Simulation summary

NiSi2 in Fm-3m, off-center N on Ni's site / DFT (r2SCAN) (remark: the real crystal may never be dilute in its defects) / defect relaxation volume (192-site supercell): 1.3 Å^3 / distance from the point-defect atom to the closest silicon atom: 1.72 Å / displacement of the N defect atom from its site center: 1.33 Å / Bader net charge of the nitrogen atom forming the defect: -2.36 e
perovskite-type SrHfO3, 0% biaxial strain in the (001) film plane, Pnma symmetry, axes of the pseudocubic cell with a ≤ b / r2SCAN+rVV10 (remark: this method missed its lab check; r2SCAN+rVV10 missed a lab check of how strain shifts anatase's soft mode) / soft-mode wavenumber along a: 135 1/cm / frequency of the soft mode polarized along b: 131 1/cm / frequency of the c-polarised soft phonon: 135 1/cm / soft-mode fraction of the ionic dielectric constant along a: 0.12 / b-axis soft-mode contribution normalized to the b-axis ionic dielectric constant: 0.24 / Δε_soft/ε_ion along c: 0.12
In2O3 (amorphous), O atom (bonded to 4 In; 3.07 Å from the defect) at interstitial H (charge -1; as H on metal; nearest metals In at 1.8 Å, In at 2.0 Å, In at 2.8 Å, In at 3.2 Å and In at 3.3 Å) / LAK on r2SCAN geometries (remark: such values missed their lab check; a learned potential made the glass; usually not the lowest form at this charge) / ¹⁷O C_Q: 2.97 MHz
Si-O scission by HF with H3PO4 (aqueous, SiO2 modeled as the cluster SiF3-OSi(OH)3), extra explicit H2O: 3, etchant: 1 mol/L, preassociated, mechanism: associative / r2SCAN-D4/SMD//B3LYP-D4 (remark: this method missed its lab check) / Gibbs free energy of the reactant complex relative to the separated reactants at 25 °C: 12.3 kJ/mol / ΔG at 25 °C from the separated reactants to the first transition state (Si–F bond formation with hydrogen transfer): 19.7 kJ/mol / ΔG for forming the first intermediate, an adduct, from the separate reactants at 25 °C: -2.7 kJ/mol / Gibbs energy of the Si–O bond-forming transition state (TS2) at 25 °C measured from the reactants at infinite separation: 21.9 kJ/mol / Gibbs free energy of the second intermediate (adduct) relative to the separated reactants at 25 °C: 9.1 kJ/mol / relative Gibbs energy of intermediate 3 (adduct, 25 °C, separated reactants = 0): 5.4 kJ/mol
amorphous phase of In-Ga-Zn-O with 1:3:6 cation stoichiometry, O atom (bonded to 1 In, 1 Ga and 2 Zn at 1.93 to 2.15 Å), defect-free, melt-quenched sample 4 / LAK on r2SCAN geometries (remark: such values missed their lab check; a learned potential made the glass) / ¹⁷O C_Q: -2.74 MHz
one Au atom on a free-standing pristine HfSe2 monolayer with the octahedral 1T structure, relaxed adsorption geometry / r2SCAN+rVV10 (remark: the spin state depends on the k-mesh) / Hirshfeld spin population of Au, N↑ − N↓: 0.02 μ_B / net spin magnetization: 1 μ_B
hydroxylated monoclinic HfO2(-111), with 2.3 terminal OH and 2.3 bridging OH per nm², N atom (bonded to 2 C and Hf; accepting an H bond from O; one of 2 alike) of intact adsorbed HfCp(NMe2)3, coverage 0.76 per nm² / r2SCAN+rVV10 / smallest bond length d(N–C): 1.45 Å / longest N–C bond: 1.46 Å / nitrogen–hafnium bond length: 2.05 Å / hydrogen-bond distance to the H of the donor O–H group: 2.12 Å / perpendicular height above the outermost heavy atom of the adsorbate-free substrate: 2.2 Å
polar orthorhombic (Pca21) Hf0.5Zr0.5O2 with Sn on 6.25% of the cation sites, zero pressure, one Hf15Zr15Sn2O64 SQS / DFT (PBEsol) / mean static relative permittivity at constant strain: 24.1 / static dielectric constant along the long a axis at fixed strain: 20.9 / clamped static relative permittivity along b: 26.2 / low-frequency dielectric constant along [001], the polar axis, at constant strain: 25.2
α-Al2O3, substitutional Sc impurity at the Al site (Sc_Al) / hybrid DFT (HSE06) (remark: this charge state isn't settled) / shortest Sc–O bond length, q = 0: 1.97 Å / scandium displacement from the lattice site in the 0 charge state: 0.10 Å / shortest Sc–O bond length, q = -1: 2.03 Å / scandium displacement from the lattice site in the -1 charge state: 0.13 Å
bare Cu(111) surface, reaction PhPO3H2 → C6H6O3P* + H* (by C-H scission; PhPO3H2 = phenylphosphonic acid), in-plane cell area 0.88 nm², pressure of the gas 10 Pa / transition-state theory on r2SCAN+rVV10 (remark: this method missed its lab check on sticking probabilities; assumes that the H is carried off; with estimated vibrations) / log₁₀ of the net reaction rate per surface site (s⁻¹) at 150 °C, side reactions ignored: -4.8 / log₁₀ of the net reaction rate per surface site (s⁻¹) at 250 °C, side reactions ignored: -2.0 / log₁₀ of the net reaction rate per surface site (s⁻¹) at 350 °C, side reactions ignored: -1.7 / log₁₀ of the net reaction rate per surface site (s⁻¹) at 450 °C, side reactions ignored: -1.6
Mg and Ti co-doped wurtzite Al0.67Sc0.33N (2.08% and 2.08% of cation sites, respectively), fully relaxed, single Al30Sc16TiMgN48 SQS, single domain / DFT (LDA) (remark: not checked against measurements) / piezoelectric coefficient e33: 3.03 C/m2 / piezoelectric coefficient e31: -0.81 C/m2 / piezoelectric coefficient e15: -0.24 C/m2 / piezoelectric modulus e31,f of a laterally clamped film: -3.27 C/m2
additional yttrium atom in the amorphous SiO2 matrix, charge state +1, E_F at midgap, averaged over the lowest-energy site of each cell / PBEsol on r2SCAN geometries (remark: not checked against measurements; a learned potential made the glass) / solution energy with respect to elemental bulk Y: -1.17 eV / solution energy relative to a free yttrium atom: -5.78 eV
wurtzite AlN with Zn on 16.7% of the cation sites and Si on 16.7% of the cation sites, (0001) film at +3% biaxial strain, one quasi-random Al32Zn8Si8N48 cell / DFT (LDA) (remark: not checked against measurements) / longitudinal bulk acoustic wave velocity along the c axis, open circuit: 9.55 km/s
loss of H⁺ from the neutral complex [Al(C6H5O7)(H2O)3] to give [Al(C6H5O7)(OH)(H2O)2]⁻ in water, ligand, in any protonation state: citrate / ωB97M-V/SMD//B3LYP-D4 with no outer waters and a literature proton hydration energy (remark: this method missed its lab check; the method's mean absolute error on like measurements is 4.1 log units) / acid dissociation exponent at 25 °C: 2.7 / ΔG°_rxn(25 °C): 15.5 kJ/mol
splitting in aqueous solution, by the F⁻ anion with the NH4⁺ cation, of the Si–N bond in the SiF3-NHSiH3 cluster used to model silicon nitride, extra explicit H2O: 3, etchant: 1 mol/L, preassociated, mechanism: associative / ωB97M-V/SMD//B3LYP-D4 (remark: this method missed its lab check) / electronic energy ΔE of the third reaction intermediate (adduct) measured from the separated reactants: -97.7 kJ/mol / electronic energy of the fourth transition state relative to the separated reactants (2 H transfers): -84.4 kJ/mol / electronic energy of INT4 (adduct) relative to the separated reactants: -134.7 kJ/mol / electronic energy of TS5 (Si–N bond cleavage) relative to the separated reactants: -102.2 kJ/mol / relative electronic energy of the product complex (separated reactants set to zero): -117.7 kJ/mol
GaN (wurtzite), In content 50% of cation sites, zero pressure, one Ga24In24N48 SQS / r2SCAN+rVV10 (remark: not checked against measurements) / lattice parameter a: 3.356 Å / unit-cell edge c: 5.433 Å
gas-phase dissociative electron attachment e⁻ + Ru(Me-amd)2(CO)2 → Ru(Me-amd)(CO)2⁻ + Me-amd, Me-amd: N,N'-dimethylacetamidinato / r2SCAN-D4//ωB97X-D3(BJ) (remark: not checked against measurements) / thermochemical reaction threshold ΔE(0 K): 1.28 eV
water molecule taken up intact or as two OH groups by an amorphous oxide of indium, gallium and zinc in the atomic ratio 1:1:2, at a site beside a void where it rests at charge 0 as two hydroxyls, with O bonded to Ga at 1.88 Å, In at 2.18 Å, and O bonded to Zn at 1.99 Å, Ga at 2.06 Å, Zn at 2.09 Å / DD-PBE0 (remark: a learned potential made the glass; not checked against measurements, and a related check on crystals missed; one site in one model) / relative energy of the two-OH form (intact molecule taken as zero): -0.39 eV
2D NbOI2 (monolayer, NbOI2 prototype), ε_xx = ε_yy = +2%, geometry optimized from a polar structure / HSE06 on r2SCAN+rVV10 geometries (remark: not checked against measurements) / valence band maximum relative to the vacuum above (at X): -5.908 eV / CBM energy at the Y point referenced to the top-surface vacuum level: -3.990 eV
TiO2:Gd,Ta (α-PbO2 type, 1 Gd_Ti + 1 Ta_Ti per 8 f.u.), lowest in energy of the arrangements tried, cell shape and volume relaxed / DFT (LDA) (remark: the same calculation in r2SCAN+rVV10 missed its lab check; the α-PbO2-type cell is partly reconstructed; these methods wrongly put other TiO2 phases below rutile; the α-PbO2-type cell's phonons weren't tested) / ΔE vs. rutile: -149.5 meV per formula unit
rock salt GaN with Zn on 16.7% of the cation sites and Nb on 8.33% of the cation sites, stress-free, one quasi-random Ga36Zn8Nb4N48 cell / r2SCAN+rVV10 / effective coordination number of gallium: 5.8 / mean bond length around Ga: 2.105 Å / effective coordination number of niobium: 5.4 / mean bond length around Nb: 2.078 Å / effective coordination number of zinc: 5.8 / mean bond length around Zn: 2.193 Å
amorphous phase of In-Ga-Zn-O with 1:2:1 cation stoichiometry, O atom (bonded to 3 Ga; 3.58 Å from the defect) at interstitial H (charge +1; as a hydroxyl; nearest metals Ga at 2.4 Å, Ga at 2.4 Å, Zn at 2.4 Å, Ga at 2.7 Å and Zn at 2.9 Å) / DFT (r2SCAN) (remark: not checked against measurements; a learned potential made the glass; without the cell's charged background, about 0.2 eV higher per unit of positive charge; with the core hole its sign may differ) / initial-state contribution to the O 1s binding energy shift from the average over O atoms in the defect-free film: 0.10 eV / initial-state contribution to the O 1s binding energy shift, referenced to the same atom with no defect present: 0.23 eV
α-quartz SiO2 in P3221, B on Si's site next to C on Si's site, in its lowest form at each charge / DFT (r2SCAN) (remark: the supercell may bias an open shell's anisotropy; not checked against measurements) / slope of the defect formation energy versus biaxial strain in the (001) plane (tensile positive) for charge state 0: 70 meV/% / strain derivative of the defect formation energy for uniaxial stress along [100] (tensile strain positive), charge state 0, minimum over defect orientations: 2 meV/% / strain derivative of the defect formation energy for uniaxial stress along [100] (tensile strain positive), charge state 0, maximum over defect orientations: 69 meV/%
cubic NiAl in Pm-3m, #221, freestanding (110) thin film (t = 1.21 nm), slab of 6 atomic layers, ordered N adlayer (8.6 atoms/nm²) on the top surface, 300 K, transport along [001] / PBEsol on rescaled r2SCAN geometries (remark: not checked against measurements) / width-normalized ballistic conductance at ΔE_F = -0.2 eV: 12.6 G₀/nm / width-normalized ballistic conductance at ΔE_F = -0.1 eV: 12.8 G₀/nm / width-normalized ballistic conductance at ΔE_F = +0.1 eV: 11.8 G₀/nm / width-normalized ballistic conductance at ΔE_F = +0.2 eV: 11.4 G₀/nm
elementary step CHNC* → CH* + CN* on CoSi(100) with mixed Co/Si termination / optB88-vdW//rev-vdW-DF2 (remark: not checked against measurements) / ΔE_r (each adsorbed species calculated separately): -0.12 eV
MoCl(ads) → Mo(ads) + Cl(ads) on Si-covered Mo(110) (14.3 Si atoms/nm²), surface cell area 1.12 nm² / harmonic transition-state theory on optB88-vdW//rev-vdW-DF2 (remark: the same calculation in rev-vdW-DF2 missed its lab check on clean surfaces' barriers; the surface itself rearranges; the barrier may be too high, as the path starts above the reactants' lowest state) / log10 of the forward rate constant in s⁻¹ at 200 °C: 5.1 / log10 of the forward rate constant in s⁻¹ at 300 °C: 6.4 / log10 of the forward rate constant in s⁻¹ at 400 °C: 7.2 / log10 k_b (s⁻¹ per site, unit coverages) at 300 °C: 8.0
the reaction Ru(chd)* → Ru* + chd* on Ru/Si-terminated CsCl-type RuSi(110), chd: 1,3-cyclohexadiene / optB88-vdW//rev-vdW-DF2 (remark: the same calculation in rev-vdW-DF2 missed its lab check; only an estimate, as no saddle converged) / activation energy from the adsorbed reactant: 1.96 eV
amorphous InGaZnO4, Zn atom (bonded to 4 O; to 5 O without the defect; 2.44 Å from the defect) at an O vacancy holding one H (charge +1; as H on metal; the missing O was bonded to 1 In, 1 Ga and 2 Zn; nearest metals Ga at 1.9 Å, Zn at 2.3 Å, Zn at 2.4 Å, In at 2.5 Å and Zn at 3.2 Å) / DFT (r2SCAN) (remark: not checked against measurements; a learned potential made the glass; without the cell's charged background, about 0.2 eV higher per unit of positive charge; with the core hole its sign may differ) / initial-state contribution to the Zn 1s binding energy shift from the average over Zn atoms in the defect-free film: 0.42 eV / initial-state contribution to the Zn 1s binding energy shift, referenced to the same atom with no defect present: 0.34 eV
the gas-phase dissociative electron attachment e⁻ + RhCp(C2H4) → RhCp⁻ + C2H4 / r2SCAN-D4//ωB97X-D3(BJ) (remark: not checked against measurements) / thermochemical reaction threshold ΔE(0 K): 1.28 eV
an isolated pair of neutral Ar and Lu atoms, lowest electronic state found, relative to the separate atoms / scalar-relativistic Hartree-Fock (remark: not checked against measurements) / two-body interaction energy at 2.2 Å separation: 2.413 eV / two-body interaction energy at 2.4 Å separation: 1.439 eV / two-body interaction energy at 2.6 Å separation: 0.937 eV / two-body interaction energy at 2.8 Å separation: 0.635 eV / two-body interaction energy at 3 Å separation: 0.417 eV / two-body interaction energy at 3.25 Å separation: 0.252 eV
reaction MoCl2* + H* → MoCl* + HCl* on Mo/Si-terminated tetragonal MoSi2(110) / harmonic transition-state theory on rev-vdW-DF2 (remark: this method missed its lab check on barriers) / log10 of the forward rate constant in site⁻¹ s⁻¹ at 200 °C and unit coverages: -5.6 / log10 of the forward rate constant in site⁻¹ s⁻¹ at 300 °C and unit coverages: -2.2 / log10 of the forward rate constant in site⁻¹ s⁻¹ at 400 °C and unit coverages: 0.1 / log10 k_b (s⁻¹ per site, unit coverages) at 300 °C: 12.8
near-interface Al dangling bond with three N back bonds for Si3N4 on polar-oriented Al0.25Ga0.75N, 0.7 Å into the Al0.25Ga0.75N from interface 1, the metal face, (0001), of Al0.25Ga0.75N against Si3N4, total charge 0, reaction: Al-H + H′2 → Al-H′ + HH′ / r2SCAN+rVV10 (remark: one path at one site in one model; not checked against measurements) / ΔE_rxn: 0.00 eV